DFT results

When a surface Si atom (bonded to Cl and 2 Si, and to O of the adsorbate; 1.9 Å below the adsorbate-free surface's top heavy atom; one of 2 alike) beside reacted N2O (split into N2 (with no bond to the surface) and O (on Si)) on chlorine-passivated Si(100)-2×1 surface with a single Cl on every dimer atom (adsorbate coverage of 0.85 per nm²) is calculated with PBEsol ΔSCF on r2SCAN+rVV10 geometries (remark: other products may be lower), the Si 2p3/2 core ionization energy (relative to the vacuum level of the surface with no adsorbate, calibrated using one experimental peak) is 106.53 eV and the Si 2p3/2 core-level shift with respect to the substrate line is 1.53 eV.